DFT results

HSE06 hybrid DFT gives C12H8CuN4S2 (#15) a theoretical least direct gap of 3.00 eV.